Calculated properties

bare Cu(111), surface Cu atom (bonded to 9 Cu, and to Al of the adsorbate; level with the adsorbate-free surface's top heavy atom) beside reacted AlH3(NEtMe2) (split into C4H13AlN (on Cu) and H (on Cu)), coverage 1.14 per nm² / r2SCAN ΔSCF on r2SCAN+rVV10 geometries (remark: its lab check passed, but had no case like this; other products may be lower) / Cu 2p3/2 BE (vs. EF, one-point calibration to experiment): 932.66 eV / EB(Cu 2p3/2) − EB(substrate Cu 2p3/2): -0.14 eV / Cu 2p3/2 XPS shift due to initial-state effects, measured from the substrate's own peak: -0.29 eV / final-state term of ΔEB(Cu 2p3/2) relative to the substrate peak: 0.15 eV